* C2/m β-Ga₂O₃ with 2.5% Ti substitution on the Ga sublattice (9.5×10²⁰ dopants/cm³), periodic array of neutral dopants, site beside 6 O, at the undoped r2SCAN lattice, no spin-orbit coupling: LAK on r2SCAN geometries (remark: not checked against measurements; dopant states pin the Fermi level, so the carrier count is an estimate) mean energy of the third-lowest majority-spin Ti d level in the conduction band (above the valence band edge) 6.37 eV, bottom of the third-lowest majority-spin Ti d level in the conduction band (above the valence band edge) 6.03 eV, top of the third-lowest majority-spin Ti d level in the conduction band (above the valence band edge) 6.97 eV, filling of the third-lowest majority-spin Ti d level in the conduction band 0.0 %, share on Ti of the third-lowest majority-spin Ti d level in the conduction band 32 %
* rhombohedral InGaZnO₄ (R3m) with Ti substituting for 11.1% of the Zn (1.4×10²¹ dopants per cm³), crystal with Ga and Zn in separate layers, periodic array of neutral dopants, at the undoped r2SCAN lattice, no spin-orbit coupling: LAK on r2SCAN geometries (remark: not checked against measurements) mean energy of the third-lowest majority-spin Ti d level in the conduction band (above the valence band edge) 5.30 eV, bottom of the third-lowest majority-spin Ti d level in the conduction band (above the valence band edge) 5.16 eV, top of the third-lowest majority-spin Ti d level in the conduction band (above the valence band edge) 5.46 eV, filling of the third-lowest majority-spin Ti d level in the conduction band 0.0 %, share on Ti of the third-lowest majority-spin Ti d level in the conduction band 61 %